Within harmonic transition-state theory on rev-vdW-DF2, cyclo[C(CH2CH3)CH2CH2CH2CH2]_ads → cyclo[C(CH2CH3)CH2CH2CH2CH]_ads + H_ads at the nickel (111) surface (remark: this method missed its lab check on barriers) is found to have a log10 of the forward rate constant in s⁻¹ (200 °C) of 11.0, a log10 of the forward rate constant in s⁻¹ (300 °C) of 11.3, a log10 of the forward rate constant in s⁻¹ (400 °C) of 11.6 and a log10 of the backward rate constant in s⁻¹ (300 °C, per site at unit coverages) of 5.1.

Within PBEsol, a periodic (110) heterostructure of rutile-structured TiO2 and SiO2 (3 and 1 cation planes in turn, stress-free, space group Pmma, the ideal rutile cell's axes a ≤ b, single domain at 0 K and fixed strain) (remark: the same calculation in r2SCAN+rVV10 missed its lab check; functionals give different space groups; undoped rutile TiO2 comes out much too soft) is found to have a permittivity between fields of ±1 MV/cm (normal to the layers) of 46.9, a polarization induced by 1 MV/cm (normal to the layers) of 4.07 μC/cm² and an energy density stored at 1 MV/cm (normal to the layers) of 2.02 J/cm³.

Within PBE0-D3(BJ)/SMD//B3LYP-D4, the attack of HF2⁻, accompanied by NH4⁺, that cleaves the Si–O bond of Si(OH)F2-OSiH3 (a molecular model of SiO2) in water (with 3 extra water molecules treated explicitly, 1 mol L⁻¹ preassembled etchant, via an associative pathway) (remark: this method missed its lab check) is found to have a Gibbs energy of the fourth intermediate relative to the separated reactants (adduct, 25 °C) of 11.9 kJ/mol, a Gibbs energy of the fifth transition state relative to the separated reactants (Si-O breaks, 25 °C) of 14.1 kJ/mol and a Gibbs energy of the product complex relative to the separated reactants (25 °C) of -8.8 kJ/mol.

Within rev-vdW-DF2 on r2SCAN+rVV10 geometries, one Li atom on free-standing pristine monolayer 1T-HfSe2 (remark: the same calculation in r2SCAN+rVV10 missed its lab check) is found to have a binding energy (at its deepest site, against the free atom, positive if bound) of 2.67 eV.